We ran PBEsol on rescaled r²SCAN geometries on a freestanding 0.55 nm (0001) film of palladium silicide (No. 189) (3 atomic layers thick, both Pd/Si surface layers 1.75 Å above the subsurface Pd/Si layer as cut) and found that its DOS at EF is 0.792 states/(eV atom).

We ran HSE06 ΔSCF on r²SCAN+rVV10 geometries on a surface O atom (bonded to H and 2 Al, and to Al of the adsorbate; donating 2 H bonds to O; level with the adsorbate-free surface's top heavy atom; one of 2 alike) beside the adsorbed product of the step O-AlMe(OiPr)* + H2O → O-Al(OH)(OiPr)* + CH4 (earlier: AlMe2(OiPr) monomer binds at O-H and loses Me as CH4) on hydroxylated (0001) surface of α-Al2O3 with a bridging OH density of 15.3 nm⁻² (adsorbed at a surface density of 0.73 × 10¹⁴ per cm²) (remark: its lab check passed, but had no case like this; the product may have lower forms) and found that its O 1s XPS peak position on a binding-energy scale zeroed at the adsorbate-free surface's vacuum level and calibrated with one measured line is 535.87 eV and its ΔEB(O 1s) relative to the substrate line is 1.71 eV.

We ran r²SCAN+rVV10//rev-vdW-DF2 on the bond scission of adsorbed MoF3 that gives MoF2* and F* on molybdenum (111) (remark: the same calculation in rev-vdW-DF2 missed its lab check) and found that its barrier height from the adsorbed reactant to the transition state is 0.24 eV.

We ran RPBE ΔSCF on r²SCAN+rVV10 geometries on a surface Ti atom (bonded to 7 Si, and to O and N of the adsorbate; 0.1 Å above the adsorbate-free surface's top heavy atom) beside intact adsorbed N2O on bare C54-phase TiSi2(001) (adsorbed at a surface density of 0.64 × 10¹⁴ per cm²) (remark: its lab check passed, but had no case like this; the thin slab distorts; the surface is metastable, as it has a lower form; its calibration, in a metal, may not carry over; at best metastable, as a reacted form is lower) and found that its Ti 2p3/2 XPS peak position on a Fermi-referenced binding-energy scale calibrated with one measured line is 454.11 eV.